r2SCAN+rVV10 with HSE06 band edges predicts that Ag(001) on AlN(10−10) (wurtzite structure) has a Schottky barrier to the conduction band of 3.09 eV. r2SCAN with HSE06 band edges predicts that Eu deposited on GaN(0001) (remark: this method failed its lab check) has a Schottky barrier to the conduction band of 1.01 eV and a Schottky barrier to the valence band of 2.14 eV. r2SCAN with HSE06 band edges predicts that ScH2 deposited on GaN(10-10) (remark: this method failed its lab check) has a Schottky barrier to the conduction band of 1.01 eV and a Schottky barrier to the valence band of 2.14 eV. r2SCAN+rVV10 with HSE06 band edges predicts that orthorhombic NiGe(001) on cubic BaSe(100) (remark: this method failed a lab check: a barrier's change between two metals on one substrate) has a Schottky barrier to the conduction band of 0.71 eV and a Schottky barrier to the valence band of 1.95 eV. r2SCAN with HSE06 band edges gives IrSn on diamond(110) (remark: this method failed its lab check) a Schottky barrier to the conduction band of 4.72 eV and a Schottky barrier to the valence band of 0.58 eV. r2SCAN with hybrid band edges predicts that Si0.8Mg0.2O1.8 deposited on 4H-SiC (remark: a learned potential made the glass; this method failed a lab check: barrier for electrons) has a conduction band lineup (Si0.8Mg0.2O1.8 measured from 4H-SiC) of 2.703 eV. r2SCAN+rVV10 with HSE06 band edges gives the monolayer HfS2/Ca2N interface (remark: this method failed a lab check: a barrier's change between two contacts, against spectra) a Schottky barrier to the conduction band of 0.171 eV and a Schottky barrier to the valence band of 1.882 eV. r2SCAN+rVV10 with HSE06 band edges predicts that Fddd TiSi2(001) on Fm-3m Rb2PbCl6(111) (remark: this method failed a lab check: a barrier's change between two metals on one substrate) has a Schottky barrier to the conduction band of -0.40 eV and a Schottky barrier to the valence band of 2.68 eV. r2SCAN with HSE06 band edges gives Ti4P3 deposited on Si(100) (remark: this method failed its lab check) a Schottky barrier to the conduction band of 0.35 eV and a Schottky barrier to the valence band of 0.77 eV. r2SCAN+rVV10 with HSE06 band edges predicts that Co(0001) bonded to AlN(11−20) (wurtzite type) has a Schottky barrier to the conduction band of 2.97 eV. r2SCAN+rVV10 with HSE06 band edges gives C40 NbGe2(0001) on trigonal Te(10-10) (remark: this method failed a lab check: a barrier's change between two metals on one substrate) a Schottky barrier to the conduction band of 0.40 eV and a Schottky barrier to the valence band of 0.01 eV. r2SCAN+rVV10 with HSE06 band edges predicts that Bi(0001) bonded to LiCl(110) (rock salt type) has a Schottky barrier to the conduction band of 4.13 eV.